First-principles data

otherwise clean Si(001)-(2×1) with one P substituent in the nearest equivalent top site unbonded to the site, reaction SiH2Cl* → SiHCl* + H* (decomposition of an adsorbed fragment; the group's H moves to a surface Si atom that is three or more bonds from its site, and its Si atom bonds to a surface Si atom that is two bonds from its site) at the two atoms of one dimer (Si-SiH2Cl and Si-Cl), in-plane supercell area 2.36 nm² by RPBE//r2SCAN+rVV10 (remark: r2SCAN+rVV10 missed its lab check on barriers; a bare dimer is flat rather than buckled in some state; a lower path may exist; its electronic state is in doubt) → activation energy 1.27 eV, reverse activation energy 1.50 eV